DFT results

| Compound | Case | Functional | Result |
|---|---|---|---|
| perfect CsCl-structured NiAl | pulled normal to (112) at 0 K with the lateral lattice held and no shear, in its smallest cell, which allows no slip, tension positive | RPBE | normal stress σn (ε = 0%) 0.1 GPa; normal stress σn (ε = 3%) 7.4 GPa; normal stress σn (ε = 6%) 12.8 GPa; normal stress σn (ε = 9%) 16.7 GPa; normal stress σn (ε = 12%) 19.5 GPa; normal stress σn (ε = 15%) 21.4 GPa |
| substitutionally Au-doped Σ5 (210)[001] symmetric tilt GB in fcc Cu | one Au atom per 0.14 nm² of boundary, pulled along its normal at 0 K with the lateral lattice held, 30-site bicrystal 3.6 Å across at its narrowest with boundaries 12 Å apart, strain counted from the clean bicrystal's length, tension positive | r²SCAN | normal stress σn (ε = 18%) 18.2 GPa; normal stress σn (ε = 21%) 19.3 GPa |